{"formula": "monoclinic Cu₂CdGeSeS₃", "sg": "Cm", "xc": "r2SCAN shifted to the HSE06 gap", "theoretical onset above band gap [eV]": 0.03, "onset of direct absorption at 10 per μm [eV]": 2.39, "direct absorption at 589 nm [per μm]": 6.3, "efficiency of an ideal solar cell 0.5 μm thick by direct absorption [%]": 31.7}